SevenNet-0 (machine-learned potential) gives monoclinic Mn3Fe4Ni (C2/m) (remark: doubtful: it relaxed to a cell whose proportions differ from the given one's by over 8%) a Hill-averaged shear modulus GH of 58.70 GPa and a Hill-averaged Young's modulus of 150.5 GPa. PBEsol predicts that YInFe2O6 (R32) has a formation energy of -1.90 eV atom⁻¹. PBE gives cubic barium titanate an a-axis lattice constant of 4.029 Å, a theoretical density of 5.919 g/cc, an average nearest-neighbor distance ⟨dNN⟩ of 2.182 Å, a d_min(Ba–first shell) of 2.849 Å and a longest Ba bond length in the first coordination shell of 2.849 Å. Measurements on it find a = 4.012 Å (cubic perovskite, phase stable above 393 K) and a density of 6 g/cm³ (cubic perovskite, approximate). LDA predicts that rhombohedral ordered Mo0.25W0.75S2 (R3m) (-1.5% equibiaxial strain in (0001)) has an atomic volume of 16.5 Å3/atom. MACE-MPA-0 (machine-learned potential) predicts that GeSnSTe (R3m) (remark: without LO-TO splitting) has an ω_max(Γ) of 199 1/cm. r2SCAN predicts that hexagonal Ti3Mo3SiGe2 (P-62m) (constrained to the Ti3Co3SiGe2 lattice) has a density of states at the Fermi level of 0.900 states/eV per atom. LDA gives hexagonal Zr4GeAlC2 (P-6m2) (remark: doubtful: it includes the strain energy of another functional's geometry) a formation energy of -0.81 eV atom⁻¹. r2SCAN predicts that a two-dimensional (2D) nanosheet of HfSSe (both in-plane lattice constants changed by +2%) (remark: doubtful) has an ionization potential (IP) of 6.30 eV. PET-OMat-S (machine-learned potential) gives trigonal TaWSe4 (P-3m1) (remark: doubtful: it includes the strain energy of another functional's geometry) a formation energy of -0.65 eV atom⁻¹. optB88-vdW predicts that trigonal In8Te3Se3S2 (P3m1) has an atomic volume of 32.9 Å3/atom. r2SCAN predicts that orthorhombic ordered Sn0.5Ge0.5N (Ima2) (-1.5% equibiaxial strain in (001)) has an a-axis lattice constant of 5.578 Å, a cell length b of 7.620 Å, a c-axis lattice parameter of 5.125 Å, a theoretical density of 6.688 g/cc, an average nearest-neighbor distance ⟨dNN⟩ of 1.949 Å and a d_min(Ge–first shell) of 1.830 Å. WC predicts that a two-dimensional (2D) nanosheet of germanium selenide (GeSe) (both in-plane lattice constants changed by +0.75%) has a directionally averaged hole effective mass (harmonic mean) of 0.235 m_e. PBE gives hexagonal cadmium telluride (-3% biaxial strain parallel to (0001), zero out-of-plane strain) a min. optical phonon freq. at Γ (imag. as negative) of 24.28 1/cm. PBEsol predicts that beta-cobalt aluminide (remark: without LO-TO splitting) has an ω_max(Γ) of 341 1/cm. LDA gives cubic PdFe (Pm-3m) (remark: not the ground state; without LO-TO splitting) an ω_max(Γ) of 183 1/cm. rSCAN gives cubic lanthanum ferrite (LaFeO3) (Pm-3m) (3 GPa) a theoretical band gap Eg of 0.00 eV. optB88-vdW predicts that tetragonal Pb2Al (I4/mmm) has a density of electronic states g(E) within roughly 0.2 eV on either side of the Fermi level of 0.585 states/eV per atom. optB86b-vdW predicts that tetragonal ordered Ca0.5Sr0.5O2 (I422) has a min. optical phonon freq. at Γ (imag. as negative) of 169.6 1/cm. PBE+D3(BJ) predicts that In2Ga2SSe3 (P3m1) has a formation energy of -0.53 eV atom⁻¹. PBEsol gives tetragonal NaMnP (P4/nmm) (-0.5% equibiaxial strain in (100)) a c-axis lattice parameter of 6.990 Å, a theoretical density of 3.765 g/cc, an average nearest-neighbor distance ⟨dNN⟩ of 2.468 Å, a d_min(Na–first shell) of 2.875 Å, a longest Na bond length in the first coordination shell of 3.308 Å and a strain along the (100) plane normal of 0.492 %. Experimentally, unstrained NaMnP (Cu2Sb type, P4/nmm) has a density of 3.13 g/cm³ (measured density). RPBE predicts that rhombohedral Li3Al2 (R-3m) (+3% biaxial strain parallel to (0001), zero out-of-plane strain) has a density of electronic states g(E) within roughly 0.2 eV on either side of the Fermi level of 0.213 states/eV per atom, a strain energy of 10.09 meV per atom and a mean in-plane stress σ∥ (positive = tensile) of 3.180 GPa. PBEsol gives orthorhombic HfZrSnSiSe8 (Pmmm) an atomic volume of 24.9 Å3/atom. LDA predicts that trigonal CrMoN2 (P-3m1) (P-3m1 site ordering, fraction of unlike pairs = 62%) (remark: doubtful) has a magnetic moment per atom of 0.00 Bohr magnetons per atom. PBE gives hexagonal W2Mn3Si (P6_3/mmc) a maximum spin magnetic moment on a single atom of 1.380 Bohr magnetons.